{"formula": "gold (Au)", "sg": "Fm-3m, No. 225", "case": "aluminum impurity atoms dissolved", "xc": "r2SCAN", "remark": "this method missed its lab check on differences between solutes", "equilibrium activation energy for diffusion by the vacancy mechanism, relative to its most stable site [eV]": 0.70}
{"formula": "tungsten (W)", "sg": "Pm-3n, No. 223", "case": "iridium impurity atoms dissolved", "xc": "PBEsol on r2SCAN geometries", "remark": "the same calculation in r2SCAN missed its lab check on differences between solutes", "equilibrium activation energy for diffusion by the vacancy mechanism, relative to its most stable site [eV]": 6.85}
{"formula": "osmium (Os)", "sg": "P63/mmc, No. 194", "case": "magnesium impurity atoms dissolved", "xc": "RPBE on r2SCAN geometries", "remark": "the same calculation in r2SCAN missed its lab check on differences between solutes", "equilibrium activation energy for diffusion by the vacancy mechanism, relative to its most stable site [eV]": 5.68}
{"formula": "elemental silver (Ag)", "sg": "Fm-3m, No. 225", "case": "lanthanum impurity atoms dissolved", "xc": "PBEsol on r2SCAN geometries", "remark": "the same calculation in r2SCAN missed its lab check on differences between solutes", "equilibrium activation energy for diffusion by the vacancy mechanism, relative to its most stable site [eV]": 1.29}